Computed values

Compound  Symmetry  Case  Theory  Remark  Result
bare α-Al2O3(0001)  -  band of the symmetric Si-C stretch of CH3 bonded to Si (one mode per cell) at the reacting site after the step SiMe2(NMe2)2 → SiMe2(NMe2)* + NMe2*, 1.4 nm² cell  r2SCAN+rVV10  other bonds also changed, which the equation doesn't show; the product may have lower forms  mean internuclear distance r of the bonds taking part in the stretch 1.843 Å; longitudinal interatomic force constant (Cartesian IFC) of the bond 15.9 eV/Å²; contribution of the assigned motion to the band 61 %
HCOOH(a) → HCO(a) + OH(a) on Ru(0001) precovered with 5.9 × 10¹⁴ CH3/cm²  -  1.02 nm² cell  RPBE//rev-vdW-DF2  an adsorbed state may be short-lived  activation energy of the reverse reaction from the separately adsorbed products 0.81 eV
the aqueous cleavage of the Si-O bond of SiH(GeH3)2-OH (a cluster model of SiGe) by F⁻  -  3 further explicit waters, etchant at 1 mol/L, associative path  r2SCAN-D4/SMD//B3LYP-D4  this method missed its lab check; the change with temperature is unreliable; rough, as its top isn't a saddle  base-10 logarithm of the per-bond Eyring rate in s⁻¹ at 80 °C and an etchant concentration of 1 mol L⁻¹ -1.0
Ni2Al3  No. 164  bismuth impurity atoms dissolved, rich limits set by the pure elements or spontaneous vacancies, ignoring other compounds  optB86b-vdW on r2SCAN geometries  the same calculation in r2SCAN missed its lab check; this route is in doubt  equilibrium activation energy Q for diffusion via Ni vacancies in the Ni-rich limit, measured from its lowest-energy site 6.64 eV; activation energy for Al-vacancy-mediated diffusion at equilibrium under Ni-rich conditions, referenced to the most stable site 2.40 eV; activation energy for Ni-vacancy-mediated diffusion at equilibrium under Al-rich conditions, referenced to the most stable site 2.52 eV; equilibrium activation energy Q for diffusion via Al vacancies in the Al-rich limit, measured from its lowest-energy site 3.42 eV
amorphous In-Ga-O with In:Ga = 3:1  -  O atom (of a hydroxyl; neighbours Ga at 1.99 Å (which has 6 O), In at 2.13 Å (4 O); H at 0.987 Å; 0.99 Å from the defect) at interstitial H (charge -1; as a hydroxyl; nearest metals Ga at 2.7 Å, Ga at 2.7 Å, In at 2.8 Å, In at 2.8 Å and Ga at 3.2 Å)  LAK ΔSCF on r2SCAN geometries  a learned potential made the glass; metals trap two of the electrons, and in HSE06 such forms are almost never as stable as charge +1; includes a lasting rearrangement of the glass; without the cell's charged background, about 0.2 eV higher per unit of positive charge  ΔBE(O 1s) relative to the O mean in the defect-free film 0.40 eV
TiN/o-Hf0.5Zr0.5O2/TiN stack in short circuit ((001)-oriented Pca2_1 film, Ti-terminated (111) electrodes)  -  8 cation planes thick, ordered alloy, rock-salt TiN strained to fit the film, abrupt single-domain model, polarization counted from cubic fluorite, with Pt in place of the metal of the electrode's first plane at its top interface, polarized away from the top interface  TASK on r2SCAN+rVV10 geometries  not checked against measurements; an electrode reconstructed; the film became distorted at an interface  internal electric field along the film normal (positive along the polarization) -12.9 MV/cm
zircon (ZrSiO4)  -  phosphorus-aluminum pair (P_Si–Al_Si), charge +1, spin 1/2, about Cs symmetry, nucleus: Zr with 8 O at 2.12 to 2.34 Å, 2.34 Å from the atom with the most spin  PBEsol on HSE06 geometries  the isotropic part is numerically unsure by about 3 MHz; the isotropic part lacks core polarization  ⁹¹Zr Fermi contact term A_iso 4.57 MHz
monoclinic ZrO2  -  strontium-carbon pair (Sr_Zr–C_O), in its lowest form at each charge  HSE06  the supercell may bias an open shell's anisotropy; its two charges lie on unlike sites or axes; a charge isn't stable at this strain; not checked against measurements  (0/-1) charge transition level above the VBM at +2% biaxial strain in the (001) plane 2.857 eV
Si-N cleavage reaction in silicon nitride wet etching by aqueous H2F3⁻ (model cluster Si(OH)3-NHSi(OH)3)  -  3 further explicit waters, etchant at 1 mol/L, an alternative to the lowest path found, associative path  LC-ωPBE-D3(BJ)/SMD//B3LYP-D4  this method missed its lab check; ωB97M-V's Si-N barriers are far below those from measured etch rates  Gibbs free energy barrier at 25 °C (largest rise from the reactants or any preceding minimum) 46.5 kJ/mol
adsorbed Re monomer on clean θ-TaN(0001) (Ta-terminated)  -  unreacted with the surface  RPBE  the same calculation in r2SCAN+rVV10 missed its lab check  binding energy relative to the free atom (positive = bound) 6.25 eV
o-HfO2  No. 29  scandium-carbon pair (Sc_Hf–C_O), charge 0, spin 1/2, on the O site with 3 Hf at a mean 2.10 Å, about C1 symmetry, nucleus: Sc with 6 O at 2.05 to 2.31 Å and 1 C at 2.21 Å, part of the defect, 2.21 Å from the atom with the most spin  HSE06  this charge is never the stable one; the electron may be partly the host's own  Voronoi spin population of the atom 0.020 electrons; net p-electron spin within the atom's projector augmented-wave sphere 0.003 electrons; d-orbital spin population in the atom's PAW sphere 0.015 electrons
zircon-type HfSiO4  -  fluorine-boron pair (F_O–B_Si), charge -1, spin 1/2, about Cs symmetry, nucleus: F with 2 Hf at 2.06 to 2.18 Å, part of the defect, 2.64 Å from the atom with the most spin  PBEsol on HSE06 geometries  this charge is never the stable one  Voronoi spin population of the atom 0.001 electrons